| compound | space group | method | remark | O vacancy migration barrier along the lowest-energy path [eV] |
|---|---|---|---|---|
| CaCu3Sn4O12 | Im-3 | r²SCAN+U (on a learned potential's structures, which DFT didn't relax again where its forces were small, with any size correction from that potential's own relaxations) | - | 0.82 |
| Cu2NiSiO5 | C2/m | r²SCAN+U (on a learned potential's structures, which DFT didn't relax again where its forces were small, with any size correction from that potential's own relaxations) | here with no correction for the supercell's size | 1.49 |